Simulation summary

r2SCAN gives the (321) facet of Al$_4$Ag$_8$La (#139) a surface energy σ of 1.2 J/m^2.

r2SCAN+rVV10 predicts that Zn$_2$Hg (#63) has a plasma frequency ω$_p$ along a of 7.58 eV, a b-axis plasma frequency of 7.57 eV, a plasma frequency ω$_p$ along c of 7.25 eV and a highest Drude plasma frequency along any direction of 7.58 eV.

r2SCAN+rVV10 gives VS (#194) a K$_0$ of 100 GPa.

r2SCAN gives Ti$_5$C$_4$H (#12) a G of 164 GPa and an elastic modulus of 393 GPa.

r2SCAN predicts that Mo$_4$In$_3$Se$_8$ (#166) has a theoretical density of 6.63 g/cm³, a decomposition energy ΔE$_d$ (compound minus competing phases) of 103 meV/atom, an energy of cohesion of 3.87 eV per atom and a density of states at the Fermi level of 0.42 per eV per atom.

r2SCAN+rVV10 predicts that SnRaS$_3$ (#194) has an E$_f$ of -1.3 eV per atom.

r2SCAN gives the (221) facet of BeZr$_4$B$_7$ (#35) a surface energy σ of 2.9 J/m^2.

r2SCAN predicts that SnPd$_3$O$_8$ (#3) has a net spin moment of 0.0 μB per atom.

Meep, on r2SCAN with the gap of HSE06 gives LiCdSb (F-43m) (gap: HSE06, wavelength: 365, period: 100, width: 30, height: 150) a wire-grid polarizer extinction ratio at 365 nm of 37.8 dB and a wire grid polarizer transmission (365 nm) of 60 %.

r2SCAN, from the Fermi surface predicts that InZn$_3$Ag$_3$ (#107) has an average plasma frequency of 7.62 eV.

PBEsol predicts that SrCu2Ga (R-3m) has a K$_0$ of 60 GPa.

Boltzmann transport at a constant relaxation time (r2SCAN's bands fitted to HSE06's, with spin-orbit coupling) predicts that dimorphite (As$_4$S$_3$) (temperature: 600, bands: hse06, doping: 21) has a thermopower at 600 K for electron doping of 10²¹ cm⁻³ within the constant scattering time approximation of -84 μV/K, an electron conductivity effective mass at n = 10²¹ cm⁻³ and 600 K of 2.42 m0, a Fermi surface complexity factor at an electron concentration of 10²¹ cm⁻³ and 600 K of 0.5, a (S²σ)_max for electron doping (CRTA, τ = 10 fs, T = 600 K) of 14.9 μW/(cm K²), an n-type PF_max (best axis, 600 K, τ = 10 fs) of 30.8 μW/(cm K²) and a best-to-worst-axis S²σ ratio at 600 K, at the electron concentration that maximises the best-axis S²σ of 14.0.

r2SCAN+U predicts that Li3NbO4 (I-42m) has a theoretical density of 3.26 g/cm³.

r2SCAN+rVV10 predicts that KAlC$_2$N$_4$ (#62) has a theoretical density of 1.92 g/cm³ and an energy of cohesion of 5.54 eV per atom.

HSE06 gives AlMgAsSe (#25) a calculated E$_{gap}$ of 2.4 eV.

r2SCAN+U gives Nb3V3O8 (Pmn21) a theoretical density of 5.90 g/cm³ and a decomposition energy ΔE$_d$ (compound minus competing phases) of 52 meV/atom.

PBEsol predicts that Ni$_4$CoTa$_2$ (#12) has an E$_f$ of -0.3 eV per atom.

r2SCAN gives the (11$\bar{2}$6) facet of Al$_2$Sr$_3$O$_6$ (#167) a surface energy σ of 1.3 J/m^2.

a learned potential, on a structure that the potential relaxed and DFT didn't gives Nb2CN (R-3m) a volume after relaxation with a machine-learning interatomic potential instead of DFT of 10.86 A^3/atom, a formation energy from a machine-learning potential on its own relaxed structure without DFT relaxation of -0.937 eV per atom and a MLIP energy above competing phases (MLIP-relaxed structure, no DFT relaxation) of 46 meV/atom.

r2SCAN predicts that Ca2LaNdO4 (Imma) has a polarization contrast in reflectance at 633 nm of 14 points and a redness minus yellowness (a* − b*) of -48.

r2SCAN+rVV10 predicts that the (120) facet of Sb$_2$TeSe$_2$ (#62) has a surface energy σ of 0.3 J/m^2.

r2SCAN predicts that Sn$_4$Ac$_8$O$_3$ (#25) has a net spin moment of 0.0 μB per atom.

r2SCAN, with independent particles predicts that ReOsB4 (P-6m2) has a film k at 193 nm of 2.27, an index of refraction of the film at 193 nm of 2.33 and a thickness for OD 3 at 193 nm of 46 nm.

r2SCAN+rVV10 predicts that BiNaTe$_2$ (#227) has a G of 20 GPa and an elastic modulus of 50 GPa.

LDA predicts that Sn$_2$SbAs$_3$ (#71) has a V/N of 23 A^3/atom.

HSE06 predicts that Ca$_2$Mg$_2$CN$_4$ (#62) has a V/N of 14 A^3/atom.

r2SCANh gives Zn2Ge2AsP3 (C2) a calculated E$_{gap}$ of 1.8 eV.

r2SCAN gives RbLi6SbO6 (R-3m) an a-axis lattice thermal conductivity at room temperature (r2SCAN, phonon BTE) of 9.08 W m⁻¹ K⁻¹, a b-axis lattice thermal conductivity at room temperature from the Boltzmann transport equation with r2SCAN of 9.08 W m⁻¹ K⁻¹, a c-axis phonon thermal conductivity κ$_{ph}$ at room temperature (Boltzmann transport equation, r²SCAN meta-GGA) of 9.70 W m⁻¹ K⁻¹, a r2SCAN BTE mean free path Λ$_{50}$ at 50% thermal conductivity accumulation at room temperature of 52.0 nm, a lattice contribution to the thermal conductivity at room temperature (directional average, single isotope per element, r2SCAN + BTE) of 9.50 W m⁻¹ K⁻¹ and a 4-phonon to total scattering rate ratio for heat-carrying modes (phonon BTE, r2SCAN, 300 K) of 5.0 %.

r2SCAN predicts that MgTi2O4 (R3m) (wavelength: 633, thickness: 10) has a minimum principal-axis plasma energy ħω_p,min of 0.19 eV, an intermediate-to-maximum principal plasma frequency ratio of 1, a spectral width of the transparent region above the lowest plasmon frequency of 2.99 eV, a R(633 nm) of 25 %, a LSPR quality factor −ε′/ε″ (λ = 633 nm) of 0.83 and a L* of 46.

r2SCAN gives zircon-type YAsO$_4$ (temperature: 300) a phonon thermal conductivity κ$_{ph}$ in the direction where it is highest, from the Boltzmann equation with r2SCAN at room temperature of 18.02 W m⁻¹ K⁻¹, a lattice contribution to the thermal conductivity at room temperature (directional average, single isotope per element, r2SCAN + BTE) of 13.45 W m⁻¹ K⁻¹, a 4-phonon to total scattering rate ratio for heat-carrying modes (phonon BTE, r2SCAN, 300 K) of 5.4 %, a r2SCAN BTE mean free path Λ$_{50}$ at 50% thermal conductivity accumulation at room temperature of 36.5 nm, an a-axis lattice thermal conductivity at room temperature (r2SCAN, phonon BTE) of 11.14 W m⁻¹ K⁻¹ and a b-axis lattice thermal conductivity at room temperature from the Boltzmann transport equation with r2SCAN of 11.14 W m⁻¹ K⁻¹.

r2SCAN+rVV10 predicts that inverse perovskite SrLiH$_3$ (#221) has an E$_f$ of -0.6 eV per atom.

Boltzmann equation in PET-OMat, on a structure that the potential relaxed and DFT didn't predicts that GeV$_2$O$_4$ (#227) (temperature: 300) has a MLIP-BTE fraction of phonon thermal conductivity arising from intermode tunneling at room temperature of 2.06 %, a relative contribution of four-phonon processes to the scattering of heat-carrying modes at room temperature, from the Boltzmann transport equation with a machine-learned potential of 2.5 %, a cutoff MFP giving half of the total lattice thermal conductivity at room temperature by the BTE with a machine-learned force field of 92.6 nm, a κ$_{ph}$(300 K) along a from Boltzmann transport with a machine-learned force field of 32.63 W m⁻¹ K⁻¹, a κ$_L$ along b at room temperature (BTE, MLIP) of 32.63 W m⁻¹ K⁻¹ and a κ$_L$ along c at room temperature (MLIP-BTE) of 32.63 W m⁻¹ K⁻¹.